Computed values

DD-PBE0 on HSE06 geometries run on alpha-alumina, Ga–Si defect pair (Ga_Al–Si_Al), charge 0, spin 1/2, about C3 symmetry, nucleus: O with 4 Al at 1.82 to 2.02 Å, 4.17 Å from the atom with the most spin, mean of 3 alike (remark: this charge is never the stable one) finished: ¹⁷O Fermi contact term = -8.24 MHz, axial component of the ¹⁷O hyperfine tensor, (A∥ − A_iso)/2 = -0.68 MHz, Voronoi atomic spin population ρ = 0.005 electrons
DD-PBE0 on HSE06 geometries run on m-zirconia, Al–N defect pair (Al_Zr–N_O), charge +3, spin 1/2, on the O site with 3 Zr at a mean 2.09 Å, about C1 symmetry, nucleus: O with 1 N at 1.30 Å and 2 Zr at 2.18 to 2.40 Å, 1.3 Å from the atom with the most spin finished: ¹⁷O Fermi contact term = -22.3 MHz, axial component of the ¹⁷O hyperfine tensor, (A∥ − A_iso)/2 = -42.2 MHz, quadrupolar coupling constant χ of oxygen-17 = -11.5 MHz, Voronoi atomic spin population ρ = 0.238 electrons
PBEsol on HSE06 geometries run on monoclinic hafnium oxide, N–Ta defect pair (N_O–Ta_Hf), charge +1, spin 1/2, on the O site with 3 Hf at a mean 2.08 Å, about C1 symmetry, nucleus: O with 1 Ta at 1.94 Å and 2 Hf at 2.14 to 2.22 Å, 2.66 Å from the atom with the most spin (remark: this charge is never the stable one) finished: ¹⁷O Fermi contact term = -11.3 MHz, axial component of the ¹⁷O hyperfine tensor, (A∥ − A_iso)/2 = -12.1 MHz, quadrupolar coupling constant χ of oxygen-17 = -1.35 MHz, Voronoi atomic spin population ρ = 0.076 electrons
DD-PBE0 on HSE06 geometries run on HZO (HfZrO4) (space group Pc), Y–H defect pair (Y_Zr–H_i), polar orthorhombic phase, Hf and Zr in alternate (001) planes, charge -1, spin 1/2, about C1 symmetry, nucleus: O with 1 H at 1.01 Å, 2 Hf at 2.11 to 2.25 Å and 1 Y at 2.36 Å, 3.32 Å from the atom with the most spin (remark: this charge is never the stable one) finished: ¹⁷O Fermi contact term = -83.2 MHz, axial component of the ¹⁷O hyperfine tensor, (A∥ − A_iso)/2 = -11.5 MHz, quadrupolar coupling constant χ of oxygen-17 = -6.11 MHz, Voronoi atomic spin population ρ = 0.070 electrons
PBEsol on HSE06 geometries run on hafnium silicate (HfSiO4) (space group I41/amd), N–N defect pair (N_O–N_O), charge -1, spin 1/2, about C1 symmetry, nucleus: O with 1 Si at 1.62 Å and 2 Hf at 2.18 to 2.23 Å, 2.85 Å from the atom with the most spin (remark: this charge is never the stable one) finished: ¹⁷O Fermi contact term = -7.02 MHz, axial component of the ¹⁷O hyperfine tensor, (A∥ − A_iso)/2 = -2.68 MHz, Voronoi atomic spin population ρ = 0.015 electrons